Simulation summary

monoclinic Pd6AgAu3Sn2 intermetallic (Cm, #8) by HSE06 -> calculated band gap 0.00 eV
orthorhombic TaV2W3 intermetallic (Amm2, #38) by r²SCAN+SOC -> density of states within about 0.2 eV of the Fermi level 0.819 states/eV per atom
tetragonal Pd2Au2Zn intermetallic (I4/mmm, #139) by r²SCAN-L -> volume 15.9 Å³ per atom
rhombohedral potassium molybdenum chloride (KMoCl6) (R-3, #148) by PBEsol+SOC -> density of states within about 0.2 eV of the Fermi level 0.713 states/eV per atom, largest spin moment on one atom 0.819 μB, largest orbital moment on one atom, in size 0.169 μB
tetragonal V4NiZn intermetallic (P4/mmm, #123) by HSE06 -> density of states within about 0.4 eV of the Fermi level 0.621 states/eV per atom
hexagonal Hf4AlSiC2 (P-6m2, #187) by MACE-MPA-0 (machine-learned potential) -> bulk modulus 150 GPa
rhombohedral Zn6HgS6Se (R3m, #160) by PBEsol -> bulk modulus 73 GPa
GaAl3As3Sb (Cm) by PBEsol -> volume 24.2 Å³ per atom